DFT results

Bi₃Mg₄Cs [P4/mmm], Mg-site Zn (ZnMg), on 1 of 16 sublattice sites by DFT-PBEsol => substitution energy 0.81 eV
Pd₂Nb₂SiGe [Pmn2₁] by DFT-PBEsol => V/N 15.2 A^3/atom
Pt₇Mg [Fm3̄m] by hybrid DFT (HSE06) => electronic density of states near the Fermi level (within about 0.4 eV) 0.831 states/eV per atom
PtNbGe [P6̄m2], neutral Ge on the Nb site (GeNb), 36-site supercell by DFT (r2SCAN) => average outward breathing displacement of the defect's nearest neighbours 0.027 angstrom, largest displacement of a host atom 0.199 angstrom
NiCo₅Fe₆ [P3̄m1] by DFT-PBEsol => unit cell dimension a 3.960 angstrom, cell length c 9.715 angstrom, theoretical density 8.663 g/cc, average nearest-neighbor distance 2.416 angstrom, shortest interatomic distance 2.408 angstrom
AlIn₄Sb₅ (100) [I4̄m2], 6.9 Å thick film by DFT (r2SCAN) => valence band maximum below the vacuum level 4.84 eV
TaGaBaO₅ [C2/c] by HSE12 => electron effective mass 0.69 mₑ
TiTa2Mo6 [P-31m] by PET-MAD-S 1.6 (machine-learned potential) => min. optical phonon freq. at Γ (imag. as negative) 100.1 cm-1
AlAg₂Ba [P6₃/mmc] by DFT-PBEsol => elastic stiffness constant C33 69.61 GPa, elastic stiffness constant C44 10.74 GPa, Hill-averaged Poisson ratio 0.307, polycrystalline longitudinal sound velocity 3.482 km s⁻¹, transverse acoustic velocity vT in polycrystalline form 1.839 km s⁻¹, θD^el 206.8 K
Ir₂FeW (100) [I4/mmm], 7.7 Å thick film by DFT-PBEsol => average nearest-neighbor distance 2.561 angstrom, film thickness (nucleus to nucleus) 5.615 angstrom, shortest interatomic distance 2.532 angstrom
MnCo3B2 [Fmm2], (110) surface, 7.2 Å film by hybrid DFT (HSE06) => work function Φ 4.20 eV
CrB-type SrGe [Cmcm], (001) surface, 10.3 Å film by hybrid DFT (HSE06) (remark: doubtful: it includes the strain energy of another functional's geometry) => surface energy σ 0.62 J m⁻²